| Formula | Symmetry | System | Functional | Remark | Result |
|---|---|---|---|---|---|
| a-InGaZnO (In:Ga:Zn = 1:3:6) | - | Ga atom (with a share of the trapped electrons; neighbours O at 1.88, 1.88 and 1.95 Å; nearest metal Ga at 2.43 Å; 2.11 Å from the defect) at an O vacancy holding one H (charge -1; as H on metal; the missing O was bonded to 1 Ga and 3 Zn; nearest metals Zn at 1.9 Å, Zn at 2.0 Å, Ga at 2.1 Å, Zn at 2.7 Å and Ga at 2.8 Å) | LAK on r2SCAN geometries | such values missed their lab check; a learned potential made the glass; metals trap two of the electrons, and in HSE06 such forms are almost never as stable as charge +1; the sign means little, as η is near 1 | NQCC C_Q for Ga-71 -30.7 MHz; quadrupole asymmetry parameter η 1 |
| monoclinic B4C | Cm | point defect P_i | DD-RSH-CAM | - | shortest P–B bond length, q = +1 1.84 Å |
| Si0.5Ge0.5(100)-(2×1), with one Cl on each dimer atom | - | one impact of a neutral 25 eV Ar atom, incident along the normal, aimed at a point 0.1 Å from the highest Si atom, on a line that passes 0.64 Å from Cl 1.9 Å above the top and 0.10 Å from Si at the top, slab at 0 K, depths below the host's highest atom, negative above it | r2SCAN molecular dynamics | one trajectory, not a mean | kinetic energy of the projectile at t = 43.1 fs 4.38 eV; kinetic energy of the projectile at t = 60.6 fs 1.30 eV; kinetic energy of the projectile at t = 129.9 fs 0.57 eV; kinetic energy of the projectile at t = 255.3 fs 0.22 eV; kinetic energy of the projectile at t = 381.3 fs 0.23 eV; kinetic energy of the projectile at t = 465.3 fs 0.34 eV |
| reaction H2* → 2 H* on Al/Rh-terminated RhAl(110) precovered with 15.8 Al per nm² | - | 1.01 nm² cell | harmonic transition-state theory on rev-vdW-DF2 | this method missed its lab check on clean surfaces' barriers; the surface itself rearranges | log₁₀ of the forward rate constant kf (s⁻¹) at 200 °C 1.2; log₁₀ of the forward rate constant kf (s⁻¹) at 300 °C 2.6; log₁₀ of the forward rate constant kf (s⁻¹) at 400 °C 3.6; log10 of the reverse reaction rate per site in s⁻¹ at unit coverages and 300 °C 3.8; log10 of the reactive sticking coefficient at 300 °C -8.7 |
| cyclo[CH(SiCl3)CHCHCHCH](ads) on Ti5Si3(0001), Si/Ti-terminated | - | - | detailed balance with unit sticking on rev-vdW-DF2 | this method missed its lab check on binding energies; the program warned about an electronic state | base-10 logarithm of the desorption rate constant in s⁻¹ at 200 °C -5.5; base-10 logarithm of the desorption rate constant in s⁻¹ at 300 °C -1.3; base-10 logarithm of the desorption rate constant in s⁻¹ at 400 °C 1.7 |
| a single Re adatom on Au(100) | - | - | r2SCAN+rVV10 | this method missed its lab check on barriers; the adatom is metastable, as it's lower once it enters or rearranges the surface; it may sink or react before it hops | activation energy for adatom hopping along the easiest direction 1.072 eV; exchange-mechanism migration barrier of the adatom at the surface 0.070 eV |
| dissociation of adsorbed Ir(CH2CHCH2)(CO)3 to adsorbed Ir(CO)3 and CH2CHCH2 on the Ir(211) surface with NH preadsorbed at a coverage of 7.7 nm⁻² | - | 1.82 nm² cell | harmonic transition-state theory on rev-vdW-DF2 | this method missed its lab check on clean surfaces' barriers; an adsorbed state may be short-lived; it may split as it lands; the barrier may be far too high, as the path may not begin at the reactant's lowest pose; may be too fast, as any rise to the separated fragments isn't counted | log₁₀ of the forward rate constant kf (s⁻¹) at 200 °C 2.0; log₁₀ of the forward rate constant kf (s⁻¹) at 300 °C 3.8; log₁₀ of the forward rate constant kf (s⁻¹) at 400 °C 5.1 |
| trigonal W2C | P-31m | vacancy-mediated migration of indium, on W's site, paired with a vacancy of W | r²SCAN | not checked against measurements; activation energies built on it missed their lab check | migration barrier within the (001) plane 3.63 eV; upper bound on the migration barrier for three-dimensional diffusion 3.90 eV; highest saddle-point energy for solute jumps, relative to the most stable solute–vacancy pair 3.63 eV |
| GeSe (amorphous) | - | reaction Ge-Se + H2 → Ge-H + H-Se of one molecule with one Ge-Se bond, at one 2.4 Å bond picked as typical, with the attacked Ge bonded to 2 Se and 2 Ge, and the leaving Se to 2 Ge at an angle of 96° to the bond | r2SCAN+rVV10 | barely checked against measurements; a learned potential made the glass; probably about 0.2 eV too low, to judge by coupled cluster on molecules | TS energy (relative to the isolated molecule and bare glass) 2.11 eV; ΔE‡ relative to the molecule's lowest minimum beside the bond 2.04 eV |
| 4H-SiC | - | H_i–Ga_Si pair, 4H polytype, charge -1, spin 1/2, on the quasi-cubic site of Si, about Cs symmetry, nucleus: Si with 4 C at 1.87 to 1.91 Å and 1 H at 1.95 Å, 1.95 Å from the atom with the most spin, mean of 2 alike | HSE06 | this charge is never the stable one; the isotropic part lacks core polarization | smallest-magnitude principal value of the ²⁹Si hyperfine tensor -28.6 MHz; intermediate-magnitude principal value of the ²⁹Si hyperfine tensor -30.2 MHz; largest-magnitude principal component of A(²⁹Si) -30.6 MHz |
| a-Ga2O3 | - | O atom (neighbours Ga at 1.78 Å (which has 3 O), Ga at 1.92 Å (5 O), Ga at 1.94 Å (5 O); 3.02 Å from the defect) at an O vacancy with one H 2.1 Å away (charge 0; as H on metal; the missing O was bonded to 3 Ga; the metals nearest to the vacant site are Ga at 1.1 Å, Ga at 1.8 Å, Ga at 3.0 Å, Ga at 3.5 Å and Ga at 3.7 Å) | LAK on r2SCAN geometries | a learned potential made the glass; this form is never the stable one in HSE06 | s-channel spin population in the atom's projector augmented-wave sphere 0.006 electrons; np↑ − np↓ within the atomic PAW sphere 0.074 electrons |
| hydrogen-terminated GaN(000-1) surface | - | neutral Ge atom on Ga's site, H on three top atoms in four, 1.05 nm² cell | RPBE//r2SCAN+rVV10 | r2SCAN+rVV10 missed its lab check; its electronic state is in doubt; the polar slab has an unscreened field | segregation energy from the 6th to the 2nd atomic layer, negative if favorable -0.03 eV |